Simulation summary

With PET-OMAD-S (machine-learned potential), we obtain for HfZrMo2 (#123) a VRH shear modulus G of 27.76 GPa, a VRH-averaged elastic modulus E of 78.24 GPa, a c11 of 185.5 GPa, a c12 of 122.4 GPa, a c13 of 122.4 GPa and a c33 of 186.0 GPa.
With r2SCAN meta-GGA, we obtain for MgAuZn2Se4 (#121) ((001) plane strained biaxially by -1.2%) an out-of-plane strain ε_⊥ for the (001) orientation of 1.467 %.
Calculations on PtNiAl2 (#225) with r2SCAN meta-GGA yield a B_0 of 194 GPa.
With r2SCAN meta-GGA, we obtain for TiMo2 (#63) a room-temperature resistivity of 15 micro-ohm cm.
With DFT (PBEsol), we obtain for Sc2GaZr3N6 (#12) a B_0 of 233 GPa.
With r2SCAN meta-GGA, we obtain for Sr4SbAs (Cmcm) a cell volume per atom of 35 A^3/atom.
Calculations on Ag2CuSbTe4 (#121) with DFT-LDA yield a calculated band-gap energy of 0.0 eV.
Measurements on AlCo (Pm-3m) find a band gap of 0 eV (metallic, no gap). Calculations on B2 AlCo (Pm-3m) with DFT (PBEsol) (remark: doubtful) yield a calculated band-gap energy of 0.0 eV.